1. LiCoAsO4 [Pnma]: r2SCAN+U root-mean-square displacement of arsenic atoms along a at 298 K 0.070 Å, root mean square displacement (RMSD) of As along the crystallographic b axis at 298 K 0.072 Å, rms vibrational amplitude of arsenic in the c direction at 298 K 0.064 Å, root-mean-square displacement of oxygen atoms along a at 298 K 0.094 Å, root mean square displacement (RMSD) of O along the crystallographic b axis at 298 K 0.094 Å, rms vibrational amplitude of oxygen in the c direction at 298 K 0.083 Å
2. BaCaZnAs2 [Cmc21]: r2SCAN+rVV10 root-mean-square displacement of zinc atoms along a at 298 K 0.094 Å, root mean square displacement (RMSD) of Zn along the crystallographic b axis at 298 K 0.102 Å, rms vibrational amplitude of zinc in the c direction at 298 K 0.122 Å, root-mean-square displacement of arsenic atoms along a at 298 K 0.083 Å, root mean square displacement (RMSD) of As along the crystallographic b axis at 298 K 0.089 Å, rms vibrational amplitude of arsenic in the c direction at 298 K 0.102 Å
3. BaSc₂(P₂O₇)₂ [#2]: r2SCAN meta-GGA root-mean-square displacement of barium atoms along a at 298 K 0.136 Å, root mean square displacement (RMSD) of Ba along the crystallographic b axis at 298 K 0.106 Å, rms vibrational amplitude of barium in the c direction at 298 K 0.137 Å, root-mean-square displacement of scandium atoms along a at 298 K 0.074 Å, root mean square displacement (RMSD) of Sc along the crystallographic b axis at 298 K 0.069 Å, rms vibrational amplitude of scandium in the c direction at 298 K 0.079 Å
4. Lu4Zr3O12 [P1]: r2SCAN meta-GGA root-mean-square displacement of lutetium atoms along a at 298 K 0.065 Å, root mean square displacement (RMSD) of Lu along the crystallographic b axis at 298 K 0.065 Å, rms vibrational amplitude of lutetium in the c direction at 298 K 0.066 Å, root-mean-square displacement of zirconium atoms along a at 298 K 0.059 Å, root mean square displacement (RMSD) of Zr along the crystallographic b axis at 298 K 0.064 Å, rms vibrational amplitude of zirconium in the c direction at 298 K 0.063 Å
5. K2Ca(SO4)2·H2O [P21/m]: r2SCAN meta-GGA root-mean-square displacement of oxygen atoms along a at 298 K 0.135 Å, root mean square displacement (RMSD) of O along the crystallographic b axis at 298 K 0.134 Å, rms vibrational amplitude of oxygen in the c direction at 298 K 0.136 Å
6. K2NiF4-type SrLaCoO₄ [#107]: r2SCAN+U rms vibrational amplitude of oxygen in the c direction at 298 K 0.078 Å, rms vibrational amplitude of oxygen in a direction perpendicular to c at 298 K 0.079 Å
7. zirconium platinum aluminum antimonide Zr₂Pt₂AlSb [#122]: r2SCAN meta-GGA rms vibrational amplitude of antimony in the c direction at 298 K 0.067 Å, rms vibrational amplitude of antimony in a direction perpendicular to c at 298 K 0.065 Å
8. Ba2Zn2Ga2Cr7Sn2O22 [P-3m1]: r2SCAN+U rms vibrational amplitude of barium in the c direction at 298 K 0.096 Å, rms vibrational amplitude of barium in a direction perpendicular to c at 298 K 0.083 Å, rms vibrational amplitude of zinc in the c direction at 298 K 0.074 Å, rms vibrational amplitude of zinc in a direction perpendicular to c at 298 K 0.068 Å, rms vibrational amplitude of gallium in the c direction at 298 K 0.067 Å, rms vibrational amplitude of gallium in a direction perpendicular to c at 298 K 0.060 Å
9. Ni₂HfGeO₆ [#146]: r2SCAN+U rms vibrational amplitude of nickel in the c direction at 298 K 0.064 Å, rms vibrational amplitude of nickel in a direction perpendicular to c at 298 K 0.061 Å, rms vibrational amplitude of hafnium in the c direction at 298 K 0.055 Å, rms vibrational amplitude of hafnium in a direction perpendicular to c at 298 K 0.055 Å, rms vibrational amplitude of germanium in the c direction at 298 K 0.055 Å, rms vibrational amplitude of germanium in a direction perpendicular to c at 298 K 0.053 Å
10. PtGeSeS₂ [#12]: r2SCAN+rVV10 root-mean-square displacement of platinum atoms along a at 298 K 0.126 Å, root mean square displacement (RMSD) of Pt along the crystallographic b axis at 298 K 0.077 Å, rms vibrational amplitude of platinum in the c direction at 298 K 0.093 Å, root-mean-square displacement of germanium atoms along a at 298 K 0.136 Å, root mean square displacement (RMSD) of Ge along the crystallographic b axis at 298 K 0.085 Å, rms vibrational amplitude of germanium in the c direction at 298 K 0.102 Å
11. TiSi₂O₆ [#15]: r2SCAN meta-GGA root-mean-square displacement of titanium atoms along a at 298 K 0.064 Å, root mean square displacement (RMSD) of Ti along the crystallographic b axis at 298 K 0.062 Å, rms vibrational amplitude of titanium in the c direction at 298 K 0.067 Å, root-mean-square displacement of silicon atoms along a at 298 K 0.063 Å, root mean square displacement (RMSD) of Si along the crystallographic b axis at 298 K 0.072 Å, rms vibrational amplitude of silicon in the c direction at 298 K 0.061 Å
12. Sr₂GeTe₂S₂ [#11]: r2SCAN+rVV10 root-mean-square displacement of strontium atoms along a at 298 K 0.125 Å, root mean square displacement (RMSD) of Sr along the crystallographic b axis at 298 K 0.130 Å, rms vibrational amplitude of strontium in the c direction at 298 K 0.103 Å, root-mean-square displacement of germanium atoms along a at 298 K 0.101 Å, root mean square displacement (RMSD) of Ge along the crystallographic b axis at 298 K 0.103 Å, rms vibrational amplitude of germanium in the c direction at 298 K 0.100 Å